Calculated properties

Ni4Pd3Al (space group Fmmm) by HSE06 (remark: doubtful) -> electronic DOS in a window of about ±0.4 eV centered on the Fermi energy 0.360 states/eV per atom
CSiGe2 (space group Pmn21) by PBEsol -> electronic DOS in a window of about ±0.4 eV centered on the Fermi energy 0.070 states/eV per atom, ΔE_mix vs. Pmmn CSi3 and Pmmn CGe3 3.397 meV atom⁻¹
L12 Fe3Ga (space group Pm-3m), Si substituting for Fe, 1 in 24 by PBEsol -> electronic DOS in a window of about ±0.4 eV centered on the Fermi energy 0.671 states/eV per atom, electron spin polarization in an energy window around EF -33.97 %, total spin moment per cell 50.14 μ_B, maximum local spin moment 2.385 μ_B
Ni2MoSi3 (space group Pmc2_1, orthorhombic), neutral Ni(Si) (9-fold site), 24 atoms/cell by PBEsol -> electronic DOS in a window of about ±0.4 eV centered on the Fermi energy 0.504 states/eV per atom
Ta11CdSe24 (space group P31m) by LDA -> electronic DOS in a window of about ±0.4 eV centered on the Fermi energy 0.649 states/eV per atom
AlCoSi (space group F-43m, cubic) by LDA -> electronic DOS in a window of about ±0.4 eV centered on the Fermi energy 0.659 states/eV per atom
MgV2O4 (space group Imma), Se substituting for O (next to 2 Mg and 2 V), 1 in 16 by MS-PBEl -> electronic DOS in a window of about ±0.4 eV centered on the Fermi energy 0.145 states/eV per atom, electron spin polarization in an energy window around EF 99.99 %, total spin moment per cell 16 μ_B, maximum local spin moment 1.980 μ_B
La5As4Bi (space group R-3m, rhombohedral), neutral V(La) (site 1 of 3), 40 atoms/cell by SOGGA -> electronic DOS in a window of about ±0.4 eV centered on the Fermi energy 0.456 states/eV per atom